First-principles data

formula  space group  theory  q_Bader(O) [e]
Li3TcO5  Cc  r2SCAN meta-GGA  -1.08
MoTlLiO4  P6_3, #173  r2SCAN meta-GGA  -1.11
ZrLi4O4  Cmcm, #63  r2SCAN meta-GGA  -1.50
LiCuO2  P21/c  r2SCAN meta-GGA  -1.10
Li2WO4-IV  C2/c  r2SCAN meta-GGA  -1.22
Li2MoO4  Fd-3m  r2SCAN meta-GGA  -1.13
TcLiO4  Fd-3m, #227  r2SCAN meta-GGA  -0.88